Simulation summary

Q: What does r2SCAN with HSE06 band edges give for F on O's site in Ba2MgGe2O7 in P-421m (site 4e at 0.36 0.86 0.73)?
A: The photoluminescence linewidth at 300 K for recombination of a valence-band hole with the defect in charge state -1 is 0.74 eV.

Task: estimate the r2SCAN with HSE06 band edges result for N on O's site in Ba4AgAuO6 in Cmcm (site 8e at 0.15 0 0).
Answer: emission FWHM at 300 K for electron capture in charge state 0 0.47 eV